Calculated properties

Formula & Space group & System & lab value & Method & Calculated energy band gap [eV] \\
\hline
rhombohedral ordered Mg₀.₅Zn₀.₅O & R3̄m, no. 166 & (112̄0) face, 7.4 Å film & Mg0.5Zn0.5O (alloy): band gap 4.5 eV (film, metastable solid solution) & HSE06@PBE & 2.7 \\
vacancy-ordered double perovskite rubidium hexabromostannate(IV) & - & (111) face, 12.7 Å film & - & HSE06 hybrid DFT & 2.5 \\